Ge(100)-(2×1), with one Br on each dimer atom, etch step (*Ge)2GeBr2 → the surface without it + GeBr2(g) (GeBr2 leaving; once the site has reacted with 1 Br2), 1.28 nm² cell / rev-vdW-DF2//r2SCAN+rVV10 (remark: not checked against measurements; includes the strain of a crowded layer; one ligand starts as a bridge to another atom; other bonds change too) / reaction energy to the adsorbed products, before desorption -0.27 eV
fluorinated m-HfO2(-111) (18.3 F/nm²), one impact of a neutral 25 eV Kr atom, normally incident, aimed 1.14 Å from F at height 1.0 Å and 1.30 Å from Hf at depth 0.5 Å, substrate temperature 0 K, depths relative to the highest substrate atom, negative above it / r2SCAN molecular dynamics (remark: one trajectory, not a mean) / depth z of the projectile 55.2 fs into the simulation -0.80 Å / depth z of the projectile 74.2 fs into the simulation -0.53 Å / depth z of the projectile 134.2 fs into the simulation -1.22 Å / depth z of the projectile 181.8 fs into the simulation -2.34 Å / depth z of the projectile 205.8 fs into the simulation -2.94 Å / depth z of the projectile 253.8 fs into the simulation -4.18 Å
alpha-Al2O3 (R-3c), Ga on Al's site next to a vacancy of O, charge +1, spin 1/2, about C1 symmetry, nucleus: O with 3 Al at 1.86 to 1.97 Å and 1 Ga at 1.90 Å, 1.9 Å from the atom with the most spin / hybrid DFT (HSE06) (remark: this charge is never the stable one) / ¹⁷O A_iso -20.2 MHz / uniaxial hyperfine constant b of the oxygen-17 nucleus (A∥ = a + 2b) -5.98 MHz / atomic spin population (Voronoi partitioning) 0.035 electrons / atomic s spin population ρs (PAW sphere) 0.002 electrons / spin-up minus spin-down p occupation in the atom's PAW sphere 0.028 electrons
AlH3F* → AlH3* + F* over the clean Al-terminated D023-ZrAl3(110) surface / rev-vdW-DF2 (remark: this method missed its lab check) / activation energy (Ea) relative to the adsorbed reactant state 0.19 eV
amorphous In-Zn mixed oxide with a molar In-to-Zn ratio of 2:1, O atom (bonded to 3 In and 1 Zn at 1.94 to 2.21 Å), sample 6, generated by quenching, no defect introduced / r2SCAN with semicore states (remark: such values missed their lab check; a learned potential made the glass) / ¹⁷O quadrupolar coupling constant C_Q -2.15 MHz
MoF5⁻ + NiPr2 dissociation channel of gas-phase MoF5(NiPr2)⁻ / ωB97M-V//ωB97X-D3(BJ) (remark: not checked against measurements) / D(0 K) 2.02 eV
hydrogen-terminated silicon (100)-(2×1) with one hydrogen atom at each end of every dimer, band of the C-H stretch of CH bonded to two C (4 modes per cell) at the reacting site after the step Si-H* + CoCp2 → Si-C5H5* + CoH(C5H5), slab model with a cell area of 1.2 nm² / r2SCAN+rVV10 (remark: the product may have lower forms) / ω_harm (lowest mode of the band) 3182 cm-1 / harmonic frequency ω of the band's highest-frequency mode 3212 cm-1
β-Si3N4(0001) surface terminated with 6.0 NH2 and 6.0 NH per nm², band of the N-H stretch of hydrogen-bonded NH bonded to two Si (one mode per cell) at the reacting site after the step N-H* + SiPh(OMe)3 → N-SiPh(OMe)2* + MeOH, slab model with a cell area of 1.5 nm² / r2SCAN+rVV10 (remark: not checked against measurements; the product may have lower forms) / infrared intensity I⊥ (per cell, field perpendicular to the surface plane) 65 km/mol
ordinary Hf–O bond near the interface between the HfO2 film and the Si(001) surface, 1.7 Å into the amorphous HfO2 from interface 1, the upper (001) face of Si against HfO2, total charge 0, reaction: among the atoms of Hf-O + HF, a step that breaks Si-O, O-Hf, O-H and Hf-F and forms Si-F, O-H and O-Hf / RPBE (remark: one path at one site in one model; a more direct path may be much lower; an end point may not be fully relaxed; not checked against measurements) / forward energy barrier 2.25 eV / activation energy for the reverse reaction, Ea,r 0.84 eV
amorphous indium gallium zinc oxide with an atomic ratio of In:Ga:Zn = 3:2:1, Ga atom (bonded to 4 O at 1.82 to 1.88 Å), sample 7, generated by quenching, no defect introduced / LAK on r2SCAN geometries (remark: such values missed their lab check; a learned potential made the glass) / gallium-71 quadrupolar coupling C_Q -20.8 MHz
initially clean m-ZrO2(001) after O → 2 F exchange at 2.8 O/nm² (rearranged structure), in-plane supercell area: 1.07 nm2 / RPBE//r2SCAN+rVV10 / vacuum level offset between the modified and unmodified surfaces (modified minus unmodified), referenced to the bulk-like region of the slab 0.06 eV
α-Ga2O3 in space group R-3c with Ti on 1.56% of its Ga sites, N(Ti) = 6.5×10²⁰ cm⁻³, periodic neutral dopants, r2SCAN lattice of the undoped material, dopant site symmetry 1, SOC not included / TASK on r2SCAN geometries (remark: not checked against measurements; another form is close in energy, and other methods may prefer it; one dopant per cell can't show mixed charge states) / number of delocalized host-band carriers per dopant atom 0.00
the gas-phase ion-pair formation e⁻ + Si(NEtMe)(OMe)2 → Si(OMe)2⁺ + NEtMe⁻ + e⁻ / CCSD(T)//ωB97X-D3(BJ) (remark: not checked against measurements) / thermodynamic threshold energy at 0 K 9.91 eV
surface obtained by adding 4.8 F atoms per nm² to bare Mo(110), recoil ejection of MoF from the surface, whole-group outward normal kick of MoF (shared ligands counted), surface bonds 10 Mo-Mo + 1 Mo-F + 2 F-Mo, Mo depth 1.37 Å below the highest atom, 0.84 nm² cell at 0 K / r2SCAN+rVV10 on r2SCAN geometries (remark: the same calculation in r2SCAN missed its lab check on differences between elements' cohesive energies) / energy required to fully detach neutral MoF without re-optimisation of either fragment 9.02 eV
clean GaAs(110) surface, etch step (*AsH)(*F)GaF2 → the surface without it + GaF3(g) (GaF3 leaving; once the site has reacted with 3 HF), lateral cell size: 1.35 nm² / r2SCAN+rVV10 (remark: its k-points omit Γ, so the gap may be too wide) / highest occupied level of the slab relative to the vacuum level before reaction -6.05 eV / lowest unoccupied level of the slab relative to the vacuum level before reaction -4.33 eV / highest occupied eigenvalue of the reacted slab, referenced to the vacuum level, with no gas-phase products present -5.25 eV / lowest unoccupied orbital energy ε_LUMO of the slab relative to E_vac (post-step, any volatile product removed) -3.56 eV
chlorine incorporated in place of oxygen in an amorphous Ga-Zn-O network (Ga-to-Zn ratio of 2 to 1), in place of an O atom that had two Ga neighbors at 1.84 and 1.88 Å and one Zn neighbor at 1.96 Å / DD-PBE0 (remark: a learned potential made the glass; not checked against measurements; one site in one model) / Fermi level, counted upwards from the conduction band minimum, at which the ion takes two electrons and parts into a neutral O vacancy and a distant ion (charge +1) -0.52 eV
amorphous indium gallium zinc oxide with an atomic ratio of In:Ga:Zn = 2:3:1, O atom (bonded to 1 In, 1 Ga and 1 Zn; 3.86 Å from the defect) at interstitial H (charge -1; as H on metal; nearest metals Zn at 1.6 Å, Ga at 1.7 Å, Ga at 3.2 Å, Ga at 3.5 Å and Zn at 3.6 Å) / DFT (r2SCAN) (remark: such values missed their lab check; a learned potential made the glass; usually not the lowest form at this charge) / ¹⁷O quadrupolar coupling constant C_Q 5.19 MHz / asymmetry parameter of the nuclear quadrupole interaction 0.57
bilayer of H-WSeTe (Se-W-Te from the bottom) on H-WSeTe (Te-W-Se from the bottom) in AbA CbC stacking, sites labeled bottom to top, uppercase for anions and lowercase for cations / rev-vdW-DF2 (remark: not checked against measurements) / rigid-layer shear (C) mode frequency 12.3 cm-1 / layer-breathing phonon frequency with the layers treated as rigid 22.6 cm-1
Si2N2O (Cmc21), F on O's site next to N on O's site, charge +1, spin 1/2, about Cs symmetry, nucleus: Si with 1 O at 1.62 Å and 3 N at 1.71 to 1.74 Å, 4.18 Å from the atom with the most spin, mean of 2 alike / DD-PBE0 on HSE06 geometries / atomic spin population (Voronoi partitioning) 0.002 electrons
Si–N bond cleavage in the silicon oxynitride cluster model Si(OSiH3)3-NHSiH3 by H2F3⁻ in aqueous solution, microsolvated by 3 extra waters, 1 mol/L etchant, associative route / ωB97M-V/C-PCM//B3LYP-D4 (remark: this method missed its lab check; ωB97M-V's Si-N barriers are far below those from measured etch rates) / Gibbs energy of activation at 25 °C taken as the largest increase from the reactants or any preceding minimum 63.2 kJ/mol / common logarithm of the transition-state theory (TST) rate per bond per second in 1 molar etchant at 25 °C 1.7
wurtzite-structure GaN containing 37.5 at.% zinc and 12.5 at.% molybdenum relative to total cations, zero pressure, one Ga24Zn18Mo6N48 SQS / hybrid DFT (HSE06) (remark: this method missed its lab check; only r2SCAN+rVV10 found the lowest electronic state) / theoretical bandgap (counting any defect levels) 0.66 eV
interstitial H near the interface of SiO2 on Si0.75Ge0.25(110) strained to Si, 9.4 Å into the Si0.75Ge0.25 from interface 2, bonded to 1 Ge + 1 Si at charge +1, bonded to 1 Si at charge -1 / DFT (r2SCAN) (remark: one site in one model; shallow levels aren't counted; includes a wider rearrangement of the stack; its depth differs with its charge) / equilibrium trap charge state with the Fermi level at Ev of Si0.75Ge0.25 1 e / most stable defect charge when the Fermi energy is at the bottom of the Si0.75Ge0.25 conduction band -1 e
4H-SiC:O (P63mc, [O] = 1.3×10²¹ cm⁻³, 2.78% of Si sites), dopants neutral and periodically repeated, site with 4 C nearest neighbours (hexagonal), cell held at the undoped r2SCAN lattice, Wyckoff site symmetry m, SOC off / TASK on r2SCAN geometries (remark: not checked against measurements; another form is close in energy, and other methods may prefer it) / theoretical mean energy of the second-lowest minority-spin impurity band in the gap above the valence band edge 2.60 eV / theoretical E_min − E_VBM of the second-lowest minority-spin in-gap impurity band 2.32 eV / theoretical maximum energy of the second-lowest minority-spin in-gap impurity band above the VBM 2.98 eV / filling of the second-lowest minority-spin impurity band in the gap 0.0 % / O-projected weight of the second-lowest minority-spin IB in the gap 11 % / percentage of the second-lowest-energy minority-spin dopant-induced gap band residing on atoms next to oxygen 51 %
4H-SiC (P63mc), As on Si's site next to vanadium (V, which isn't a vacancy) on Si's site, on the hexagonal site of Si and the quasi-cubic site of Si, net spin 0 μB at charge +2 and 1 μB at charge +1 / DD-r2SCAN (remark: the pair isn't bound at some charges; such values missed their lab check) / Franck–Condon shift dFC in charge state +2, from the geometry of charge state +1 0.34 eV / Huang–Rhys factor S for relaxation in charge state +2 from the geometry of charge state +1 4.3 / effective vibrational quantum ħΩ at charge +2 along the generalized coordinate Q between charge states +2 and +1 72 meV / Franck–Condon shift dFC in charge state +1, from the geometry of charge state +2 0.35 eV / Huang–Rhys factor S for relaxation in charge state +1 from the geometry of charge state +2 4.4 / effective vibrational quantum ħΩ at charge +1 along the generalized coordinate Q between charge states +2 and +1 71 meV